We ran PBEsol on a neutral P vacancy (V<sub>P</sub>) in a sheet of iron phosphorus trisulfide (FePS<sub>3</sub>) (30 atoms per supercell) and found that its z<sub>max</sub> − z<sub>min</sub> of the atomic positions is 2.983 angstrom, its mean outward displacement of first-shell atoms from the defect site is -0.386 angstrom and its largest host-atom relaxation distance is 1.030 angstrom.

When neutral W on the S site (W<sub>S</sub>) in a sheet of tungsten disulphide (WS<sub>2</sub>) (36 atoms per supercell) is calculated with LDA, the z<sub>max</sub> − z<sub>min</sub> of the atomic positions is 3.471 angstrom, the mean outward displacement of first-shell atoms from the defect site is 0.022 angstrom and the largest host-atom relaxation distance is 0.115 angstrom.

When a neutral vanadium-on-Cr antisite (6-fold site) in a sheet of VCr2SeSTe4 (27-atom host supercell) is calculated with PBEsol (remark: not the ground state; doubtful), the z<sub>max</sub> − z<sub>min</sub> of the atomic positions is 3.797 angstrom, the mean outward displacement of first-shell atoms from the defect site is 0.028 angstrom and the largest host-atom relaxation distance is 0.120 angstrom.

When a neutral Sn vacancy (V<sub>Sn</sub>) (site 4 of 4) in a sheet of Sn<sub>4</sub>SSe<sub>7</sub> (36 atoms per supercell) is calculated with PBE, the z<sub>max</sub> − z<sub>min</sub> of the atomic positions is 3.668 angstrom, the mean outward displacement of first-shell atoms from the defect site is 0.221 angstrom and the largest host-atom relaxation distance is 1.166 angstrom.

We ran LDA on a neutral Mo vacancy (V<sub>Mo</sub>) in a sheet of molybdenum(IV) sulfide (MoS<sub>2</sub>) (with +1.5% equibiaxial in-plane strain applied to a 36-atom cell) and found that its z<sub>max</sub> − z<sub>min</sub> of the atomic positions is 3.109 angstrom, its mean outward displacement of first-shell atoms from the defect site is 0.068 angstrom and its largest host-atom relaxation distance is 0.075 angstrom.

When neutral Pt on the Se site (Pt<sub>Se</sub>) in a sheet of platinum diselenide (PtSe<sub>2</sub>) (36 atoms per supercell) is calculated with PBE, the z<sub>max</sub> − z<sub>min</sub> of the atomic positions is 2.693 angstrom, the mean outward displacement of first-shell atoms from the defect site is 0.007 angstrom and the largest host-atom relaxation distance is 0.031 angstrom.

When a neutral S vacancy (next to 2 Hf and 1 Zr) in a sheet of Hf2ZrS6 (27-atom cell) is calculated with PBE, the z<sub>max</sub> − z<sub>min</sub> of the atomic positions is 3.049 angstrom, the mean outward displacement of first-shell atoms from the defect site is 0.334 angstrom and the largest host-atom relaxation distance is 0.341 angstrom.

We ran PBEsol on Br substituting for Se in a sheet of TiSSe (8.33% Br) and found that its z<sub>max</sub> − z<sub>min</sub> of the atomic positions is 3.025 angstrom, its avg. dopant–NN distance (3 neighbors) is 2.665 angstrom and its change in the in-plane area per atom is 0.357 %.

We ran PBEsol on a Nb-on-Hf substitution (Nb<sub>Hf</sub>) in a sheet of HfSeTe (25% Nb substitution) and found that its z<sub>max</sub> − z<sub>min</sub> of the atomic positions is 3.446 angstrom, its avg. dopant–NN distance (6 neighbors) is 2.709 angstrom and its change in the in-plane area per atom is -4.629 %.

We ran PBEsol on a thin film exposing the (10-10) face of NiZnSn<sub>2</sub> (~7 Å thick, outermost Sn replaced by In) (remark: doubtful) and found that its z<sub>max</sub> − z<sub>min</sub> of the atomic positions is 5.445 angstrom.

We ran PBEsol on a neutral Cu vacancy (V<sub>Cu</sub>) in a sheet of CuAl<sub>2</sub>S<sub>4</sub> (28 atoms per supercell) (remark: doubtful: a reported test of magnetic order or of stability may not show what is said of it) and found that its z<sub>max</sub> − z<sub>min</sub> of the atomic positions is 10.20 angstrom, its mean outward displacement of first-shell atoms from the defect site is 0.734 angstrom and its largest host-atom relaxation distance is 2.477 angstrom.

We ran PBEsol on a neutral Te vacancy in a sheet of GaGeTe (24-atom cell) and found that its z<sub>max</sub> − z<sub>min</sub> of the atomic positions is 8.251 angstrom, its mean outward displacement of first-shell atoms from the defect site is -0.152 angstrom and its largest host-atom relaxation distance is 0.534 angstrom.

When a neutral Mo vacancy (V<sub>Mo</sub>) (next to 6 Se) in a sheet of WMo<sub>2</sub>S<sub>2</sub>Se<sub>4</sub> (27 atoms per supercell) is calculated with PBE, the z<sub>max</sub> − z<sub>min</sub> of the atomic positions is 3.373 angstrom, the mean outward displacement of first-shell atoms from the defect site is -0.024 angstrom and the largest host-atom relaxation distance is 0.083 angstrom.

When a thin film exposing the (111) face of calcium fluoride (CaF<sub>2</sub>) (film thickness ~9 Å) is calculated with r2SCAN (remark: doubtful), the z<sub>max</sub> − z<sub>min</sub> of the atomic positions is 7.958 angstrom.

We ran LDA on a neutral Sb vacancy (V<sub>Sb</sub>) (site 2 of 3) in a sheet of BiSb<sub>3</sub>Te<sub>6</sub> (20 atoms per supercell) and found that its z<sub>max</sub> − z<sub>min</sub> of the atomic positions is 7.356 angstrom, its mean outward displacement of first-shell atoms from the defect site is -0.178 angstrom and its largest host-atom relaxation distance is 0.361 angstrom.

When neutral Te on the Se site (Te<sub>Se</sub>) in a sheet of Al<sub>2</sub>TeSe (36 atoms per supercell) is calculated with PBEsol, the z<sub>max</sub> − z<sub>min</sub> of the atomic positions is 5.256 angstrom, the mean outward displacement of first-shell atoms from the defect site is 0.092 angstrom and the largest host-atom relaxation distance is 0.109 angstrom.

When Sb substituting for S in a sheet of In2SeS (11.1% Sb) is calculated with PBEsol, the z<sub>max</sub> − z<sub>min</sub> of the atomic positions is 5.616 angstrom, the avg. dopant–NN distance (3 neighbors) is 2.748 angstrom and the change in the in-plane area per atom is 2.434 %.

We ran PBEsol on a neutral Se-on-Te antisite in a sheet of InGaSeTe (36-atom cell) and found that its z<sub>max</sub> − z<sub>min</sub> of the atomic positions is 5.239 angstrom, its mean outward displacement of first-shell atoms from the defect site is -0.029 angstrom and its largest host-atom relaxation distance is 0.045 angstrom.

When an As-on-Te substitution (As<sub>Te</sub>) (site 4 of 4) in a sheet of WMoTe<sub>4</sub> (12.5% As substitution) is calculated with PBEsol, the z<sub>max</sub> − z<sub>min</sub> of the atomic positions is 4.204 angstrom, the avg. dopant–NN distance (3 neighbors) is 2.530 angstrom and the change in the in-plane area per atom is 1.030 %.

We ran PBE on a neutral Se vacancy in a sheet of HfSSe (36-atom cell) and found that its z<sub>max</sub> − z<sub>min</sub> of the atomic positions is 3.240 angstrom, its mean outward displacement of first-shell atoms from the defect site is 0.376 angstrom and its largest host-atom relaxation distance is 0.377 angstrom.

We ran PBE on a neutral Bi vacancy (V<sub>Bi</sub>) in a sheet of BiSbSe<sub>3</sub> (20 atoms per supercell) and found that its z<sub>max</sub> − z<sub>min</sub> of the atomic positions is 6.959 angstrom, its mean outward displacement of first-shell atoms from the defect site is 0.052 angstrom and its largest host-atom relaxation distance is 0.269 angstrom.

We ran PBEsol on a neutral Te vacancy (V<sub>Te</sub>) (site 4 of 4) in a sheet of SnGeBi<sub>4</sub>Se<sub>4</sub>Te<sub>4</sub> (28 atoms per supercell) and found that its z<sub>max</sub> − z<sub>min</sub> of the atomic positions is 10.74 angstrom, its mean outward displacement of first-shell atoms from the defect site is -0.175 angstrom and its largest host-atom relaxation distance is 0.398 angstrom.

We ran r2SCAN on a neutral Se vacancy (V<sub>Se</sub>) in a sheet of WSeTe (36 atoms per supercell) and found that its z<sub>max</sub> − z<sub>min</sub> of the atomic positions is 3.681 angstrom, its mean outward displacement of first-shell atoms from the defect site is -0.085 angstrom and its largest host-atom relaxation distance is 0.193 angstrom.

We ran PBE on neutral Sb on the S site (Sb<sub>S</sub>) (6-fold site) in a sheet of Sb<sub>4</sub>S<sub>3</sub>Te<sub>3</sub> (20 atoms per supercell) and found that its z<sub>max</sub> − z<sub>min</sub> of the atomic positions is 7.606 angstrom, its mean outward displacement of first-shell atoms from the defect site is 0.082 angstrom and its largest host-atom relaxation distance is 0.209 angstrom.

We ran PBE on a neutral Se vacancy (V<sub>Se</sub>) in a sheet of GeSSe (36 atoms per supercell) and found that its z<sub>max</sub> − z<sub>min</sub> of the atomic positions is 3.061 angstrom, its mean outward displacement of first-shell atoms from the defect site is 0.293 angstrom and its largest host-atom relaxation distance is 0.294 angstrom.

When a neutral S vacancy (V<sub>S</sub>) (next to 2 Hf and 1 Zr) in a sheet of Hf<sub>2</sub>ZrS<sub>3</sub>Se<sub>3</sub> (27 atoms per supercell) is calculated with PBE, the z<sub>max</sub> − z<sub>min</sub> of the atomic positions is 3.420 angstrom, the mean outward displacement of first-shell atoms from the defect site is 0.349 angstrom and the largest host-atom relaxation distance is 0.359 angstrom.

When a neutral Se vacancy (V<sub>Se</sub>) (site 2 of 4) in a sheet of TaNbWSe<sub>4</sub>S<sub>2</sub> (27 atoms per supercell) is calculated with PBEsol, the z<sub>max</sub> − z<sub>min</sub> of the atomic positions is 3.573 angstrom, the mean outward displacement of first-shell atoms from the defect site is 0.137 angstrom and the largest host-atom relaxation distance is 0.337 angstrom.

We ran PBEsol on Cd substituting for In in a sheet of InGaSe2 (25% Cd) and found that its z<sub>max</sub> − z<sub>min</sub> of the atomic positions is 5.035 angstrom, its avg. dopant–NN distance (4 neighbors) is 2.608 angstrom and its change in the in-plane area per atom is 2.746 %.

We ran PBEsol on a thin film exposing the (001) face of lead difluoride (PbF<sub>2</sub>) (~8 Å thick, outermost Pb replaced by Sr) and found that its z<sub>max</sub> − z<sub>min</sub> of the atomic positions is 6.077 angstrom.

We ran PBEsol on As substituting for S in a sheet of PtSSe (25% As) and found that its z<sub>max</sub> − z<sub>min</sub> of the atomic positions is 2.749 angstrom, its avg. dopant–NN distance (3 neighbors) is 2.439 angstrom and its change in the in-plane area per atom is 2.815 %.

We ran PBE on neutral S on the Se site (S<sub>Se</sub>) in a sheet of TlGaSSe (36 atoms per supercell) and found that its z<sub>max</sub> − z<sub>min</sub> of the atomic positions is 5.127 angstrom, its mean outward displacement of first-shell atoms from the defect site is -0.001 angstrom and its largest host-atom relaxation distance is 0.018 angstrom.

When Ta substituting for V in a sheet of VTeSe (8.33% Ta) is calculated with LDA, the z<sub>max</sub> − z<sub>min</sub> of the atomic positions is 3.372 angstrom, the avg. dopant–NN distance (6 neighbors) is 2.644 angstrom and the change in the in-plane area per atom is 0.798 %.